Calculated properties

When τ-AlMn is calculated with r²SCAN, the average on-site force constant of Mn is 136 N/m and the average on-site force constant of Al is 133 N/m.
We ran r2SCAN+U on triclinic O8Sc2V3 (space group P-1) and found that its average on-site force constant of Sc is 239 N/m, its average on-site force constant of V is 333 N/m and its average on-site force constant of O is 206 N/m.